Simulation summary

## amorphous In-Ga-Zn oxide (In:Ga:Zn = 2:2:1), O atom (bonded to 2 In and 1 Ga at 1.83 to 2.12 Å), defect-free, quenched sample 3
r2SCAN results
remark: such values missed their lab check; a learned potential made the glass
C_Q(¹⁷O): 3.98 MHz
quadrupolar asymmetry: 0.59

## low quartz (SiO2), substitutional Os on the Si site, spin magnetic moments of 2 and 1 μB in charge states +2 and +1, respectively
HSE06 results
remark: the spin is unsure; such values missed their lab check
Franck–Condon relaxation energy in charge state +2 after a vertical transition from charge state +1: 1.24 eV
Huang-Rhys parameter for charge state +2, from the relaxed geometry of charge state +1: 39
ħω_eff, charge state q = +2, along the +2/+1 configuration coordinate: 25 meV
Franck–Condon relaxation energy in charge state +1 after a vertical transition from charge state +2: 1.37 eV
Huang-Rhys parameter for charge state +1, from the relaxed geometry of charge state +2: 36
ħω_eff, charge state q = +1, along the +2/+1 configuration coordinate: 31 meV

## gaseous AlClI, name: chloroiodoaluminium
CCSD(T)//ωB97X-D3(BJ) results
adiabatic ionization energy: 7.45 eV

## rock-salt TiN, V_N-mediated F_N diffusion, path: the lowest for long-range travel
RPBE results
remark: a rival form or path lies close; not checked against measurements
ΔP_min, lowest principal value of the transition-state elastic dipole tensor less the orientational average of the ground-state one (P > 0 for expansion): 3.1 eV
ΔP2 (ΔP1 ≤ ΔP2 ≤ ΔP3), principal values of the saddle-point elastic dipole minus the orientation-averaged ground-state dipole, positive = expansive: 7.9 eV
largest eigenvalue of ΔPij = Pij(saddle) − ⟨Pij(ground state)⟩ averaged over orientations (positive for lattice expansion): 16.3 eV